Computed values

NaYRuH6 (F-43m), yttrium-site magnesium (MgY) / hybrid DFT (HSE06) / trap level Et − Ev (3+/2+) 0.17 eV / trap depth Ec − Et (3+/2+) 3.78 eV / trap level Et − Ev (2+/1+) 0.61 eV / trap depth Ec − Et (2+/1+) 3.34 eV / trap level Et − Ev (1+/1-) 1.37 eV / trap depth Ec − Et (1+/1-) 2.58 eV
RuNb3S6 (P6322), (10-10) surface, ending in half a plane of Nb2S4 over RuNb2S4 / DFT (r2SCAN) / γ_surf 1.54 J m⁻²
Ni2RhS4 (Imma), (011) surface, ending in Rh over Ni and, on the other side, ending in Ni over 4 S / DFT (r2SCAN) / γ_avg 1.06 J m⁻² / half the trace of the mean surface stress tensor (tensile positive) 0.0 N/m
Ti2Pt2SnSi (Pm), silicon-site nitrogen (NSi), site 1a at 0.25 0 0.24, in the growth that favours it most / r2SCAN with HSE06 band edges (remark: further charges may be stable) / ΔHf (EF = E_VBM + Eg/2) 5.39 eV
MgGeTeO6 (P-31c), tellurium-site antimony (SbTe) / r2SCAN with HSE06 band edges (remark: further charges may be stable) / no. of unpaired e⁻ (charge 0) 1 / no. of unpaired e⁻ (charge -1) 0.00
GaP (gallium phosphide), phosphorus-site silicon (SiP) / hybrid DFT (HSE06) (remark: shallow levels aren't counted) / highest charge state in which the defect is stable 0 e / most negative stable charge state -1 e
cassiterite (tin dioxide), tin-site cobalt (CoSn) / r2SCAN with HSE06 band edges (remark: further charges may be stable) / emission linewidth at 300 K for electron capture by the +1 charge state 0.48 eV
HgInAsSe (R3m), N on Se's site / hybrid DFT (HSE06) / trap level Et − Ev (0/1-) 0.02 eV / trap depth Ec − Et (0/1-) 0.18 eV
diamond cubic Si (Fd-3m), P on Si's site next to P on Si's site / hybrid DFT (HSE06) / binding energy of the complex (energy cost of separating the pair) for EF at the VBM -0.90 eV / binding energy of the complex (energy cost of separating the pair) for EF at midgap -0.75 eV / binding energy of the complex (energy cost of separating the pair) for EF at the CBM 0.30 eV / binding energy of the complex (energy cost of separating the pair) for neutral defects 0.30 eV
TiIr0.75Zn2.25 (Pm-3m), randomly substituted solid solution / DFT (r2SCAN) / site-averaged size of the atomic-sphere spin moment on titanium 0.24 Bohr magnetons
TiSn9O20 (C2/m), Al on Sn's site, site 2c at 0 0 0.5 / r2SCAN with HSE06 band edges (remark: further charges may be stable) / no. of unpaired e⁻ (charge 0) 1 / no. of unpaired e⁻ (charge -1) 0.00
ScInSe2 (R3m), scandium self-interstitial (Sc_i), in the growth that favours it most / r2SCAN+rVV10 with HSE06 band edges (remark: further charges may be stable) / formation energy at the VBM for charge state +3 2.61 eV / formation energy at the VBM for charge state +2 2.56 eV / formation energy at the VBM for charge state +1 2.02 eV / formation energy at the VBM for charge state 0 2.42 eV
Cd2Ge2As3P(11-1) (C2), top layer CdAs, then Ge, from the bulk band edges / r2SCAN+rVV10 / electron affinity (EA) 4.57 eV
CdTe (cadmium telluride), vacancy on the tellurium sublattice (VTe) / hybrid DFT (HSE06) (remark: further charges may be stable) / trap level Et − Ev (2+/0) 1.02 eV / trap depth Ec − Et (2+/0) 0.55 eV
K2NiF4-type barium orthostannate, oxygen-site chlorine (ClO), site 4e at 0 0 0.16 / r2SCAN with HSE06 band edges (remark: further charges may be stable) / no. of unpaired e⁻ (charge +1) 0.00 / no. of unpaired e⁻ (charge 0) 1
orthorhombic ditungsten carbide(111), top layer W, then W, W and 2 C / DFT (r2SCAN) / γ_surf 2.82 J m⁻²
Ag3PSe4 (Pmn21), selenium-site arsenic (AsSe), site 4b at 0.23 0.64 0.5 / hybrid DFT (HSE06) / trap level Et − Ev (0/1-) 0.81 eV / trap depth Ec − Et (0/1-) 0.59 eV
hexagonal gallium(III) sulfide, sulfur self-interstitial (S_i) / hybrid DFT (HSE06) / trap level Et − Ev (2+/1+) 0.60 eV / trap depth Ec − Et (2+/1+) 2.33 eV / trap level Et − Ev (1+/0) 0.66 eV / trap depth Ec − Et (1+/0) 2.27 eV / trap level Et − Ev (0/2-) 2.06 eV / trap depth Ec − Et (0/2-) 0.87 eV
KNdS2 (R-3m), antisite neodymium on the potassium sublattice (NdK), in the growth that favours it most / r2SCAN+rVV10 with HSE06 band edges (remark: further charges may be stable) / ΔHf (EF = E_VBM + Eg/2) -1.42 eV
C6H15NO8 (P21), (100) surface, ending in H (out of HO) over H, O (out of HO) and H, from the bulk band edges / r2SCAN+rVV10 / ionisation energy 6.61 eV
CaMnIrGe2(103) (I-4m2), top layer a half-occupied layer of Mn, then Ge / DFT (r2SCAN) / vacuum work function 3.70 eV
SrMoAsO6(10-10) (P312), top layer 2 O, then Sr, from the bulk band edges / hybrid DFT (HSE06) / electron affinity (EA) 2.38 eV
SrMgP3O2N5 (P21/c), vacancy on the strontium sublattice (VSr), in the growth that favours it most / r2SCAN with HSE06 band edges / formation energy at the VBM for charge state +2 4.84 eV / formation energy at the VBM for charge state -1 5.65 eV / formation energy at the VBM for charge state -2 7.20 eV
InGaZnO4 (P2/m), N on O's site next to Zn on Ga's site, an ordered alloy / hybrid DFT (HSE06) (remark: N_O–Zn_Ga(+3) may not be converged) / μ_spin(q = +3) 1 Bohr magnetons